Calculated properties

PBEsol run on Ga4AlIn5P4Sb6 (Cm) finished: energy of mixing from Ga2Al3P2Sb3 and Ga2In3P2Sb3 in the R3m structure = -0.603 meV/atom
PBEsol run on Ga4Al3In3P4Sb6 (Cm) finished: energy of mixing from Ga2Al3P2Sb3 and Ga2In3P2Sb3 in the R3m structure = -0.411 meV/atom